At the r2SCAN+U level, the (22-1) face of mercurous tungstate (Hg2WO4) [#15] shows a surface energy of 0.31 J/m².
At the r²SCAN level, Tl2Te3O7 (01-1) [#2] shows a surface energy of 0.17 J/m².
According to r²SCAN, Co3VNb2 (20-21) [#194] has a surface energy of 2.85 J/m².
At the r²SCAN level, the (100) surface of TiTa6W5 [Immm] shows a surface energy of 2.92 J/m².